Calculated properties

In the lab, InS (Pnnm) shows a band gap of 2.07 eV (orthorhombic, 4.2 K). DFT (r2SCAN) gives orthorhombic InS a calculated maximum gap around the Fermi energy of 1.785 eV and a calculated energy of the lowest unoccupied state relative to the highest occupied state of 1.785 eV.

When undoped Mg3V2O8 (Cmce) is measured, the optical gap is 3.85 eV (fundamental absorption boundary, optical absorption). HISS predicts that a Ti-for-Mg substitution (Ti_{Mg}) (site 2 of 2) in Mg₃V₂O₈ (No. 64) (1 in 6) has a calculated maximum gap around the Fermi energy of 3.386 eV, a calculated energy of the lowest unoccupied state relative to the highest occupied state of 3.386 eV, a total magnetization of the cell of 2 Bohr magnetons and a maximum spin magnetic moment on a single atom of 0.774 Bohr magnetons.

DFT (r2SCAN) gives a Pb-for-In substitution (Pb_{In}) in InGaAl₂P₄ (No. 38) (1 in 4) a calculated maximum gap around the Fermi energy of 0.966 eV and a calculated energy of the lowest unoccupied state relative to the highest occupied state of 0.000 eV.

HISS predicts that MoOCl₃ (No. 5) (remark: doubtful) has a calculated maximum gap around the Fermi energy of 2.452 eV.

DFT (PBEsol) predicts that Ga₃Al₅As₈ (No. 8) has a calculated maximum gap around the Fermi energy of 0.985 eV and a calculated energy of the lowest unoccupied state relative to the highest occupied state of 0.985 eV.

hybrid DFT (HSE06) predicts that Rb substituting for K in K2HfH6 (P-62m) (16.7% Rb) has a calculated maximum gap around the Fermi energy of 4.822 eV and a calculated energy of the lowest unoccupied state relative to the highest occupied state of 4.822 eV.

DFT (PBEsol) predicts that neutral antisite Au on the Se sublattice (Au_{Se}) in Cs₅AuO₂Se (No. 123) (36-atom cell) has a calculated maximum gap around the Fermi energy of 0.854 eV and a calculated energy of the lowest unoccupied state relative to the highest occupied state of 0.000 eV.

hybrid DFT (HSE06) gives SrHfV₂O₈ (No. 12) a calculated maximum gap around the Fermi energy of 4.695 eV and a calculated energy of the lowest unoccupied state relative to the highest occupied state of 4.695 eV.